- gas-phase reaction Co(Me-amd)2 → Co(CH3NC(CH3)N)(Me-amd) + CH3, Me-amd: N,N'-dimethylacetamidinate: ωB97M-V//PBE0-D3(BJ) (remark: not checked against measurements; a ground state's spin is unsure) ΔH_rxn at 298 K 333.8 kJ mol⁻¹
- gas-phase reaction ZrCp2Me2 + NH3 → ZrCp2Me(NH2) + CH4: r²SCAN-D4//PBE0-D3(BJ) (remark: not checked against measurements) heat of reaction at 298 K (ΔH, negative if exothermic) -110.5 kJ mol⁻¹
- gas-phase reaction Si(CH3)3(OCH3) + cyclo[OSiH2OSiH2OSiH2] → Si(CH3)3(OSiH2OSiH2OSiH2OCH3), second reactant: a molecular model of a siloxane ring of three Si; surface modeled: silica: ωB97M-V//ωB97X-D3(BJ) (remark: not checked against measurements) heat of reaction ΔH at 298 K -43.4 kJ mol⁻¹, ΔrG(100 °C, 1 bar) 14.3 kJ mol⁻¹, ΔrG(200 °C, 1 bar) 31.1 kJ mol⁻¹, ΔrG(300 °C, 1 bar) 48.0 kJ mol⁻¹, ΔrG(400 °C, 1 bar) 64.9 kJ mol⁻¹
- gas-phase reaction SiCl(CH3)3 + Si(NH2)3 → Si(CH3)3 + SiCl(NH2)3, second reactant: a molecular model of a K centre, which is a threefold Si with an unpaired electron; surface modeled: silicon nitride: PW6B95-D3(BJ)//ωB97X-D3(BJ) (remark: not checked against measurements) heat of reaction ΔH at 298 K -4.9 kJ mol⁻¹
- gas-phase reaction SiH3(OtBu) → SiH2 + tBuOH: ωB97M-V//PBE0-D3(BJ) (remark: not checked against measurements) heat of reaction at 298 K (ΔH, negative if exothermic) 306.3 kJ mol⁻¹, ΔrG (298 K, 1 bar) 260 kJ mol⁻¹, ΔrG (500 K, 1 bar) 228 kJ mol⁻¹, ΔrG (700 K, 1 bar) 196 kJ mol⁻¹
- the gas-phase oxidative addition Ir(acac)(CO) + CH4 → IrH(acac)(CH3)(CO), acac: acetylacetonate: PW6B95-D3(BJ)//ωB97X-D3(BJ) (remark: the same calculation in ωB97M-V missed its lab check on transition metals' reaction enthalpies) heat of reaction ΔH at 298 K -105.5 kJ mol⁻¹
- the gas-phase reaction Sn(tBu)(NMe2)3 + NH3 → Sn(tBu)(NH2)(NMe2)2 + HNMe2: ωB97M(2)//PBE0-D3(BJ) (remark: not checked against measurements) heat of reaction at 298 K (ΔH, negative if exothermic) -0.6 kJ mol⁻¹
- gas-phase reaction TaI5 + H2 → TaHI4 + HI: PBE0-D3(BJ) (remark: not checked against measurements) heat of reaction at 298 K (ΔH, negative if exothermic) 90.4 kJ mol⁻¹, reaction entropy at 298 K and 1 bar 40 J/(mol K)